Computed values

| crystal | system | theory | remark | V(r = 0.6 Å) [eV] | V(r = 0.7 Å) [eV] | V(r = 0.8 Å) [eV] | V(r = 0.9 Å) [eV] | V(r = 1 Å) [eV] | V(r = 1.1 Å) [eV] |
|---|---|---|---|---|---|---|---|---|---|
| Sc + Y system (two neutral atoms in free space) | lowest electronic state found, relative to the separate atoms | scalar-relativistic r2SCAN | not checked against measurements | 834.1 | 511.2 | 319.6 | 200.0 | 129.1 | 84.50 |